Relaxed structures from a DFT study of the aqueous cleavage of the Si-Br bond of Si(SiH3)3-Br (a cluster model of silicon after a halogen's etch) by F⁻; 2 further explicit waters

They can include metastable forms and fragments. Learned potentials proposed many of the starting structures.

The reactants' complex (1 Br, 1 F, 13 H, 2 O and 4 Si atoms, charge -1, singlet), relaxed in B3LYP-D4 in a continuum of water:
21
pbc="F F F"
Si 0.101 -1.678 1.024
Si 1.016 0.372 0.36
Si 1.872 1.547 2.205
Si -0.237 1.775 -1.034
Br 2.919 -0.167 -0.854
F -1.381 -0.82 -1.278
O 0.227 -1.726 -3.055
O -3.633 -0.551 -0.1
H -1.287 -1.517 1.522
H 0.923 -2.143 2.182
H 0.199 -2.722 -0.019
H 2.81 0.686 2.973
H 0.761 1.963 3.103
H 2.599 2.762 1.75
H 0.406 3.122 -0.94
H -1.627 1.932 -0.546
H -0.182 1.376 -2.458
H -0.399 -1.37 -2.355
H 1.107 -1.451 -2.758
H -2.744 -0.656 -0.554
H -3.45 -0.735 0.833

The products' complex (1 Br, 1 F, 13 H, 2 O and 4 Si atoms, charge -1, singlet), relaxed in B3LYP-D4 in a continuum of water:
21
pbc="F F F"
Si 0.677 -0.106 -3.326
Si -0.581 -0.654 -1.421
Si -1.62 1.167 -0.366
Si 0.424 -2.217 0.012
Br 1.815 0.905 -0.249
F -1.884 -1.515 -2.059
O 1.055 1.875 2.818
O -0.371 -0.229 3.949
H 0.787 1.362 -3.524
H -0.009 -0.66 -4.533
H 2.039 -0.696 -3.291
H -3.096 1.064 -0.579
H -1.393 1.177 1.1
H -1.189 2.468 -0.937
H 0.418 -1.773 1.429
H -0.355 -3.492 -0.045
H 1.816 -2.541 -0.391
H 1.268 1.616 1.892
H 0.47 2.644 2.726
H -0.398 -0.911 3.261
H 0.125 0.515 3.534

An intermediate (1 Br, 1 F, 13 H, 2 O and 4 Si atoms, charge -1, singlet), relaxed in B3LYP-D4 in a continuum of water:
21
pbc="F F F"
Si 1.285 1.561 -2.516
Si 0.291 0.49 -0.686
Si -1.895 -0.287 -1.003
Si 0.794 1.368 1.426
Br -1.198 3.024 -0.762
F 1.172 -0.986 -0.661
O 0.834 -2.849 1.341
O -1.395 -1.679 2.517
H 2.348 0.682 -3.094
H 1.944 2.834 -2.129
H 0.31 1.828 -3.605
H -2.813 0.128 0.087
H -1.896 -1.782 -1.031
H -2.452 0.169 -2.303
H 1.55 2.643 1.318
H 1.663 0.41 2.175
H -0.419 1.594 2.251
H -0.613 -2.11 2.101
H 1.596 -2.808 1.939
H 1.046 -2.22 0.622
H -2.152 -2.012 2.013
